Computed values

Mg2CdZnO4 (P3m1) (P3m1 order with 10% unlike pairs) was studied in GGA-PBEsol, where its ΔE relative to the P3m1 ordered structure (40% unlike pairs) equals 5.828 meV/atom.
Within GFN1-xTB (tight binding), AlInGa2P4 (P3m1, No. 156) (P3m1 order with 10% unlike pairs) is found to have a ΔE relative to the P3m1 ordered structure (40% unlike pairs) of -0.427 meV/atom.
Within LDA, Sn2S2SeTe (P3m1) (P3m1 order with 10% unlike pairs) (remark: doubtful: it includes the strain energy of another functional's geometry) is found to have a ΔE relative to the P3m1 ordered structure (40% unlike pairs) of 0.042 meV/atom.
Within GGA-PBE, In2GaAlN4 (P3m1) (P3m1 order with 10% unlike pairs) (remark: doubtful: it includes the strain energy of another functional's geometry) is found to have a ΔE relative to the P3m1 ordered structure (40% unlike pairs) of 0.087 meV/atom.
AlY2InN4 (P3m1, No. 156) (P3m1 order with 20% unlike pairs) was studied in MACE-MPA-0 (machine-learned potential), where its ΔE relative to the P3m1 ordered structure (40% unlike pairs) equals 17.00 meV/atom.
Within GGA-PBE, ZnCd2MgS4 (P3m1, No. 156) (P3m1 order with 30% unlike pairs) (remark: doubtful: it includes the strain energy of another functional's geometry) is found to have a ΔE relative to the P3m1 ordered structure (40% unlike pairs) of 0.321 meV/atom.
Hg4S2SeTe (P3m1, No. 156) (P3m1 order with 10% unlike pairs) was studied in GGA-PBEsol, where its ΔE relative to the P3m1 ordered structure (40% unlike pairs) equals -0.659 meV/atom.
Within PET-OMat-S (machine-learned potential), NbTaSi2C4 (P3m1, No. 156) (P3m1 order with 10% unlike pairs) is found to have a ΔE relative to the P3m1 ordered structure (40% unlike pairs) of -84.47 meV/atom.